Simulation summary

compound, space group, case, functional, frequency below which heat is carried in 100 nm grains (50%) [cm-1], frequency below which heat is carried in 100 nm grains (90%) [cm-1]
BaWTeO5F2, "P2_1/c, monoclinic", 300 K, DFT-r2SCAN, 43, 390
Ba2GeAs2, "P2_1/c, monoclinic", 600 K, r2SCAN+rVV10, 37, 83
LiVO(PO4), Pnma, at 300 K, r2SCAN+U, 93, 373
MgZn2O3, "Cc, monoclinic", 600 K, DFT-r2SCAN, 83, 168
Y2SnSe4, C2/m, at 300 K, r2SCAN+rVV10, 44, 164
BaRhF5, P212121, at 300 K, DFT-r2SCAN, 46, 123
TlCuPO4, "C2/c, monoclinic", 600 K, DFT-r2SCAN, 87, 498
Cs3LaY2S6, "C2/m, monoclinic", 600 K, r2SCAN+rVV10, 46, 133
Na2CoS2, "Ibam, orthorhombic", 300 K, DFT-r2SCAN, 56, 153
CaV(CO3)2, "R-3, rhombohedral", 600 K, r2SCAN+U, 96, 230
ZnIn2Te3S, P1, at 600 K, r2SCAN+rVV10, 34, 60
Mg6Sn2Si, Immm, at 600 K, DFT-r2SCAN, 65, 202